Computed values

Q: What does MS1 give for tetragonal ordered AlP0.5Sb0.5 [I-42d, No. 122] (-2.4% uniaxial deformation along [100], cell otherwise fixed)?
A: The hole eff. mass (directional harmonic avg.) is 0.339 m_0.

Q: What does BEEF-vdW give for triclinic indium aluminum gallium selenide (In2AlGaSe6) [P1, No. 1] (uniaxial strain ∥ [001]: +1.5%) (remark: doubtful)?
A: The hole eff. mass (directional harmonic avg.) is 0.439 m_0.